Computed values

initially bare cubic TaN(100), then modified (added Cl: 2.6 per nm²), recoil ejection of Cl from the surface, outermost Cl atom with 1 Cl-Ta bond to the surface, recoil along the outward surface normal, 0.77 nm² cell, 0 K by r²SCAN -> Cl–Ta bond length to the surface before the recoil 2.40 angstrom, pre-recoil Bader charge QB of the Cl that receives the kick -0.66 e, average Bader charge on the bonded Ta neighbours prior to recoil 2.06 e